Calculations on CuCo2Sn2 (space group Pmma) (+1.6% biaxial strain in the (100) plane) with LDA yield a net magnetization of 0.1 μB per atom.
With LDA, we obtain for K2LiGaF6 (space group Fm-3m) an atomic volume of 12 Å3/atom.